Computed values

compound & space group & functional & remark & enthalpy of formation [eV/atom] \\
\hline
TiWIrCu & Pm & SevenNet-0 (machine-learned potential) & doubtful: it relaxed to a cell whose proportions differ from the given one's by over 8% & -0.3 \\
CoPt$_7$ & Fm$\bar{3}$m, #225 & DFT-LDA & doubtful: it includes the strain energy of another functional's geometry & 0.0 \\
HgTe$_3$Zn$_2$ & Cc, #9 & DFT-LDA & doubtful: it includes the strain energy of another functional's geometry & -0.3 \\
Ba$_4$CuLi$_3$Pd$_4$Zn$_4$ & R3m, #160 & PET-OMat-S (machine-learned potential) & - & -0.4 \\